clean (001) facet of m-WO3, etch step CF4(g) → CF3 (on 1 O) + F (on 1 W) (CF4 breaking its C-F bond), 1.08 nm^2 surface supercell by r²SCAN+rVV10 → Bader charge of the reacting W atom at the transition state 3.22 e, Bader charge of the reacting O atom at the transition state -0.91 e, Bader charge of the reacting C atom at the transition state 2.67 e, Bader charge of the reacting F atom at the transition state -0.71 e